DFT results

## tantalum at the Σ7 (21-30)[0001] symmetric tilt grain boundary in hcp ruthenium, solute coverage of one atom per 0.61 nm²
GGA-PBEsol results
remark: the same calculation in r2SCAN missed its lab check
segregation energy at the most stable site, relative to a substitutional site in bulk Ru (negative = favorable segregation): -1.14 eV